Simulation summary

Within GGA-PBE, nitinol (TiNi) in #187 is found to have an electronic DOS in a window of about ±0.2 eV centered on the Fermi energy of 1.357 states/eV per atom and a mean magnitude of the group velocity on the Fermi surface of 2.186 10⁵ m/s.
Within AM05, GeSi3C3Sn in #156 (-1.5% biaxial strain in the (0001) plane) is found to have an electronic DOS in a window of about ±0.2 eV centered on the Fermi energy of 0.173 states/eV per atom.
Within r²SCAN, δ′-NbN in P63/mmc (+1.6% uniaxial strain along [1-100], other dimensions held) is found to have an electronic DOS in a window of about ±0.2 eV centered on the Fermi energy of 0.308 states/eV per atom, a mean magnitude of the group velocity on the Fermi surface of 4.139 10⁵ m/s, a strain-induced change in total energy of 3.924 meV/atom and a σ_uniaxial (tensile > 0) of 7.160 GPa.
Within DFT-LDA, RuMo in #187 (-0.8% biaxial strain in the (0001) plane) is found to have an electronic DOS in a window of about ±0.2 eV centered on the Fermi energy of 0.842 states/eV per atom, a mean magnitude of the group velocity on the Fermi surface of 5.451 10⁵ m/s, a strain-induced change in total energy of 3.895 meV/atom and a half-trace of the in-plane stress tensor (compression negative) of -5.790 GPa.
Within GGA-PBE, CoFe6 in #12 (-0.5% uniaxial strain along [001]) is found to have an electronic DOS in a window of about ±0.2 eV centered on the Fermi energy of 0.751 states/eV per atom, a spin polarization near the Fermi level of 23.17 %, a largest on-site spin moment of 2.465 Bohr magnetons, a strain-induced change in total energy of 0.235 meV/atom and a σ_uniaxial (tensile > 0) of -1.262 GPa.
Within GGA-PBEsol, ordered PtIn1.5Ga0.5 in #115 (+2% uniaxial strain along [100]) is found to have an electronic DOS in a window of about ±0.2 eV centered on the Fermi energy of 0.415 states/eV per atom.
PbSi3C2Ge2 in #156 was studied in DFT-LDA, where its electronic DOS in a window of about ±0.2 eV centered on the Fermi energy equals 0.171 states/eV per atom.
Within r²SCAN, PbAg2 in #225 is found to have an electronic DOS in a window of about ±0.2 eV centered on the Fermi energy of 0.393 states/eV per atom, a mean magnitude of the group velocity on the Fermi surface of 10.54 10⁵ m/s, an elastic stiffness c11 of 52.89 GPa, an elastic stiffness c12 of 59.12 GPa and an elastic stiffness c44 of -5.94 GPa.
NbZrHfS6 in #156 was studied in PBE+D3(BJ), where its electronic DOS in a window of about ±0.2 eV centered on the Fermi energy equals 0.298 states/eV per atom.
Within GGA-PBEsol, CsCl-type PdAl (+1.6% uniaxial strain along [110], other dimensions held) is found to have an electronic DOS in a window of about ±0.2 eV centered on the Fermi energy of 0.318 states/eV per atom, a strain-induced change in total energy of 2.577 meV/atom and a σ_uniaxial (tensile > 0) of 3.820 GPa.
ordered Sn0.125Ge0.875 in #8 was studied in GFN1-xTB (tight binding), where its electronic DOS in a window of about ±0.2 eV centered on the Fermi energy equals 0.024 states/eV per atom.
NiCo2Ge6 in #164 was studied in DFT-LDA, where its electronic DOS in a window of about ±0.2 eV centered on the Fermi energy equals 0.295 states/eV per atom.
MnP-type nickel germanide (-1% uniaxial strain along [010]) was studied in GGA-PBE, where its electronic DOS in a window of about ±0.2 eV centered on the Fermi energy equals 0.300 states/eV per atom, its strain-induced change in total energy equals 0.463 meV/atom and its σ_uniaxial (tensile > 0) equals -0.937 GPa.
Within rVV10, Ni2CoSi6 in #164 (+6.75% shear strain between [1-100] and [0001]) is found to have an electronic DOS in a window of about ±0.2 eV centered on the Fermi energy of 0.234 states/eV per atom.
VTaS5 in #6 was studied in DFT-LDA, where its electronic DOS in a window of about ±0.2 eV centered on the Fermi energy equals 0.505 states/eV per atom.
Within optB88-vdW, PbNa in #123 (remark: doubtful: it relaxed to a cell whose proportions differ from the given one's by over 8%) is found to have an electronic DOS in a window of about ±0.2 eV centered on the Fermi energy of 0.486 states/eV per atom and a mean magnitude of the group velocity on the Fermi surface of 9.693 10⁵ m/s.
Within GGA-PBEsol, PdCo in #187 (on the lattice of CoAg) is found to have an electronic DOS in a window of about ±0.2 eV centered on the Fermi energy of 1.153 states/eV per atom, a mean magnitude of the group velocity on the Fermi surface of 3.187 10⁵ m/s, a spin polarization near the Fermi level of -73.75 % and a largest on-site spin moment of 1.980 Bohr magnetons. As measured, unstrained PdCo (phase not stated) has an ordered moment of 2 μB (for Co, neutron diffraction).
WTa2C3 in #139 was studied in AM05, where its electronic DOS in a window of about ±0.2 eV centered on the Fermi energy equals 0.381 states/eV per atom.
Within GGA-PBEsol, RuZrSi in #189 (-3% biaxial strain in the (0001) plane) is found to have an electronic DOS in a window of about ±0.2 eV centered on the Fermi energy of 0.474 states/eV per atom.
Fe2Co2Pt in I4mm was studied in rSCAN, where its electronic DOS in a window of about ±0.2 eV centered on the Fermi energy equals 0.475 states/eV per atom, its spin polarization near the Fermi level equals -45.63 % and its largest on-site spin moment equals 3.035 Bohr magnetons.
Within GGA-PBEsol, Al2TaTi in #47 (at 3 GPa) is found to have an electronic DOS in a window of about ±0.2 eV centered on the Fermi energy of 0.641 states/eV per atom.
A freestanding sheet of MoReS2Se2 (+0.5% biaxial strain in its plane) was studied in GGA-PBE, where its electronic DOS in a window of about ±0.2 eV centered on the Fermi energy equals 0.533 states/eV per atom, its strain-induced change in total energy equals 0.349 meV/atom and its mean normal membrane stress (tension positive) equals 0.480 N/m.
NiPtFeMn in #47 was studied in SCAN, where its electronic DOS in a window of about ±0.2 eV centered on the Fermi energy equals 0.541 states/eV per atom, its mean magnitude of the group velocity on the Fermi surface equals 4.622 10⁵ m/s, its spin polarization near the Fermi level equals -31.78 % and its largest on-site spin moment equals 3.824 Bohr magnetons.
Within AM05, HfW in P4/mmm (on the lattice of TiW) is found to have an electronic DOS in a window of about ±0.2 eV centered on the Fermi energy of 0.855 states/eV per atom and a mean magnitude of the group velocity on the Fermi surface of 5.765 10⁵ m/s.